{"formula": "magnesium arsenate", "sg": "Cmce, #64", "case": "ion: Cu, by: interstitial, charge: 2, directions: 1", "xc": "HSE06 (on a learned potential's structures, which DFT didn't relax again where its forces were small, with any size correction from that potential's own relaxations, and in HSE06's lattice)", "migration barrier for interstitial Cu²⁺ along the easiest path, by HSE06 [eV]": 1.05}